Calculated properties

Within r2SCAN, the (110) surface of chalcopyrite Ga2AsP in I-42d (ending in Ga2AsP over Ga2AsP) is found to have a Δz of surface Ga (positive away from the slab center) of -0.43 angstrom, a Δz of surface P (positive away from the slab center) of 0.18 angstrom and a Δz of surface As (positive away from the slab center) of 0.25 angstrom.

Within r2SCAN, Sr as a dilute alloying solute in MoRu3 in P-6m2 (remark: it replaces Ru) is found to have an enthalpy of solution at saturation of 3.81 eV and a solute misfit volume of 11.8 Å³ per solute atom.

Within r2SCAN+U, calcite-type FeBO3 is found to have a nearest-neighbour bond length d(B–O) of 1.38 angstrom and a nearest-neighbour bond length d(Fe–O) of 2.03 angstrom.

The (010) facet of Sc6Zn5Sn in Cmmm (top layer Sc2ZnSn, then Zn) was studied in r2SCAN, where its electron work function equals 4.17 eV.